DFT results

HSE06 on r²SCAN geometries run on a-In-Ga-O (cation ratio In:Ga = 1:2), O atom (bonded to 1 In and 2 Ga; 3.30 Å from the defect) at an O vacancy (charge 0; the missing O was bonded to 2 In and 1 Ga; nearest metals Ga at 1.6 Å, In at 1.7 Å, In at 2.7 Å, In at 2.9 Å and Ga at 3.4 Å) (remark: such values missed their lab check; a learned potential made the glass) finished: C_Q (e²qQ/h) of ¹⁷O = 6.12 MHz